DFT results

Si(100)-(2×1), with one F on each dimer atom, etch step (*Si)2(*SiF)Si• + HBr(g) → (*Si)2(*SiF)SiBr + H(g) (the dangling bond taking Br from HBr), 1.18 nm² cell by transition-state theory on HSE06-D3(BJ)//r2SCAN+rVV10 with a CCSD(T) cluster correction (remark: this method missed its lab check on barriers; semilocal DFT tends to lower or remove radicals' barriers) → base-10 logarithm of the forward rate per unoccupied site in s⁻¹, from the gas at 1 Torr, 25 °C -3.9, base-10 logarithm of the forward rate per unoccupied site in s⁻¹, from the gas at 1 Torr, 250 °C -0.5, base-10 logarithm of the forward rate per unoccupied site in s⁻¹, from the gas at 1 Torr, 600 °C 1.6, log10 k_ads→TS (s⁻¹) at 25 °C, adsorbed state as reactant 1.3, log10 k_ads→TS (s⁻¹) at 250 °C, adsorbed state as reactant 6.5, log10 k_ads→TS (s⁻¹) at 600 °C, adsorbed state as reactant 9.3
surface reaction CCHCCHO(ads) + O(ads) → CCHCCO(ads) + OH(ads) on Ru(10-11) by harmonic transition-state theory on optB88-vdW//rev-vdW-DF2 (remark: the same calculation in rev-vdW-DF2 missed its lab check on barriers) → 200 °C forward rate constant per site at unit coverages, log10(k/s⁻¹) -6.0, 300 °C forward rate constant per site at unit coverages, log10(k/s⁻¹) -2.6, 400 °C forward rate constant per site at unit coverages, log10(k/s⁻¹) -0.3, log10 of the backward rate constant in site⁻¹ s⁻¹ at 300 °C and unit coverages 1.3
an isolated pair of neutral Ni and Pt atoms, lowest electronic state found, relative to the separate atoms by scalar-relativistic PBE0 (remark: not checked against measurements; lacks spin-orbit coupling, which matters here) → V(r = 1.6 Å) 5.995 eV, V(r = 1.8 Å) -0.068 eV, V(r = 2 Å) -2.152 eV
solid palladium acetylacetonate (Pd(acac)2), molecular crystal, space group P21/c, 2 formula units per primitive cell by r2SCAN+rVV10//rev-vdW-DF2 (remark: the same calculation in rev-vdW-DF2 missed its lab check on differences between like compounds) → E_sub (no ZPE or thermal corrections) 140.0 kJ/mol, sublimation enthalpy ΔH_sub at 298 K 133.9 kJ/mol
InGaZnO4 with an amorphous structure, H atom (neighbours Ga at 1.55 Å (which has 3 O); nearest O at 2.72 and 2.81 Å) at interstitial H (charge -1; as H on metal; nearest metals Ga at 1.6 Å, Zn at 2.9 Å, Ga at 3.2 Å, In at 3.2 Å and Ga at 3.3 Å) by r2SCAN meta-GGA (remark: such values missed their lab check, which had only other elements; a learned potential made the glass; usually not the lowest form at this charge) → electric quadrupole coupling constant C_Q of the ²H nucleus 0.077 MHz, electric field gradient asymmetry parameter 0.04
amorphous SiO2 with 4.1 OH per nm², reaction [C4H11O2Si]* + Mo(CO)6 → [C4H11O2Si]Mo(CO)5* + CO at a full inhibitor layer of butyltrihydroxysilane (bound by Si(nBu)(OH)3 + H* → SiC4H11O2* + H2O; 2.8 per nm²), less one molecule per cell,, 1.45 nm² cell, gas at 10 Pa by transition-state theory on rev-vdW-DF2//r2SCAN+rVV10 (remark: not checked against measurements; one patch of a glass that a learned potential made; the slab has a lower form; with estimated vibrations) → log10 of net reaction events per site per second at 150 °C, disregarding competing reactions -9.3, log10 of net reaction events per site per second at 250 °C, disregarding competing reactions -7.5, log10 of net reaction events per site per second at 350 °C, disregarding competing reactions -6.3
amorphous HfO2 with 6.7 OH per 100 Å² of surface, reaction O-H* + Ti(NMe2)4 → O-Ti(NMe2)3* + HNMe2 (Ti(NMe2)4 = tetrakis(dimethylamido)titanium), 1.19 nm² cell by r2SCAN+rVV10 (remark: this method missed its lab check on barriers; includes a rearrangement of the surface; one patch of a glass that a learned potential made; other bonds change too) → reaction barrier from the adsorbed state 0.11 eV
Ir (iridium) (space group Fm-3m, no. 225), Br diffusing interstitially, under 1 bar of Br2, as if the solution stayed dilute and no compound formed by r2SCAN + harmonic transition-state theory (remark: not checked against measurements; the small cell strains the interstitial, raising its energy; the small cell strains the saddle, raising its energy) → log₁₀[Φ/(atoms m⁻¹ s⁻¹)] at 100 °C -149.9, log₁₀[Φ/(atoms m⁻¹ s⁻¹)] at 400 °C -75.2, log₁₀[Φ/(atoms m⁻¹ s⁻¹)] at 800 °C -40.5